Calculated properties

Q: What does DFT (r2SCAN) give for barium replacing calcium (BaCa) in Sr5Ca (space group Pmmn, #59) (1 out of 4)?
A: The calculated gap between filled and empty levels is 0.000 eV.